Calculated properties

According to LDA, HfCoSi (100) in P4/nmm (slab thickness = 11.1 Å) has a work function of 4.30 eV.